## Tl6SiGeF14 [Cmmm]
r²SCAN results
remark: doubtful: the cell and its end members may not have kept one structure
excess enthalpy over a mechanical mixture of P4/mbm Tl3GeF7 and P4/mbm Tl3SiF7: 0.244 meV atom⁻¹